FE o-phase HfO2 (Pca2_1) containing clusters of adjacent substitutional Al atoms (12.5% of cations) and compensating O vacancies (3.12% of O sites), variable-cell relaxation to zero stress, Hf28Al4O62 supercell by r²SCAN (remark: not checked against measurements) → Hill bulk modulus, BH 188 GPa, shear modulus (Voigt–Reuss–Hill average) 97 GPa
La,Ta-codoped polar orthorhombic ZrO2 (Pca2₁) with 3.12% La and 3.12% Ta on the cation sites, unstressed, a single quasi-random Zr30LaTaO64 supercell, uniform P reversal in which polar and spacer layers trade places by r2SCAN+rVV10 (remark: this method missed its lab check; the saddle didn't fully converge; another path to the same state is lower; real films switch at far lower fields) → ideal coercive field from the steepest point of the switching energy profile, forward 13.5 MV/cm, backward intrinsic coercive field (maximum-slope estimate from the switching path) 13.6 MV/cm
the gas-phase dissociative ionization e⁻ + SCl2 → SCl + Cl⁺ + 2 e⁻ by B2GP-PLYP-D3(BJ)//ωB97X-D3(BJ) (remark: not checked against measurements) → thermodynamic threshold energy at 0 K 15.35 eV
vacuum-separated Hf0.5Zr0.5O2 (011) slab containing 8 cation layers and constructed from the monoclinic structure (space group P21/c), hafnium planes alternating with zirconium planes, each surface carrying 3 NH in place of 3 O per 38 Å² cell by HSE06 on r2SCAN+rVV10 geometries (remark: not checked against measurements) → surface formation energy (mean of both faces, relative to the crystal and free NH3 and H2O at 0 K) 2.70 J/m², relative energy ΔE with the bulk m-phase (P21/c) and isolated NH3 and H2O at 0 K as reference states 792.6 meV per cation, substitution energy relative to the clean slab, per O replaced by NH, with NH3 as reactant and H2O as by-product (negative if exothermic) 0.906 eV
clean (100) surface of silicon with buckled dimers in a p(2×2) arrangement, recoil ejection of Si from the surface, kick along the outward normal to the Si atom, which has 3 Si-Si bonds to the surface and is outermost, 1.18 nm² cell at 0 K by r2SCAN+rVV10 on r2SCAN geometries (remark: the same calculation in r2SCAN missed its lab check on differences between elements' cohesive energies) → frozen-geometry removal energy E_rem of neutral Si 6.47 eV
hexagonal BN, H-vacancy pair (H_i–V_N), at the measured lattice, charge +1, spin 1/2, about Cs symmetry, nucleus: N with 3 B at 1.42 to 1.45 Å, 3.04 Å from the atom with the most spin, mean of 2 alike by PBEsol on HSE06 geometries (remark: this charge is never the stable one) → a_iso(¹⁴N) 2.42 MHz, dipolar hyperfine coupling T of ¹⁴N (A∥ = A_iso + 2T) 1.09 MHz, ¹⁴N nuclear quadrupole coupling constant -0.36 MHz, site spin magnetisation (Voronoi-cell integration) 0.018 electrons
fluorinated (010)-oriented beta-phase Ga2O3, fluorine areal density 11.6×10¹⁴ cm⁻², reaction Ga* + 3 F* + HNMe2(g) → Ga vacancy + GaF2(NMe2)(g) + HF(g) at a top Ga atom (originally bonded to 3 F and 2 O), lateral cell area of 1.37 nm² by r2SCAN+rVV10 (remark: this method missed its lab check on which materials etch; the surface is metastable, as it has a lower form) → overall reaction energy, normalized per atom removed 5.21 eV
OH-terminated amorphous SiO2 (4.1 OH nm⁻²), F atom (in F2Si; bonded to Si; one of 2 alike) of reacted SiF2 (inserted into a surface Si-O bond), surface coverage 0.69 nm⁻² by r2SCAN ΔSCF on r2SCAN+rVV10 geometries (remark: not checked against measurements; one small patch, and a learned potential made the glass; the surface is metastable, as it has a lower form; other products may be lower) → F 1s binding energy shift relative to F bonded to Si in gas-phase SiF2 -0.88 eV, initial-state component of the F 1s binding energy shift with respect to F bound to Si in gaseous SiF2 -0.26 eV, final-state contribution to the F 1s core-level shift relative to F bonded to Si in gas-phase SiF2 -0.62 eV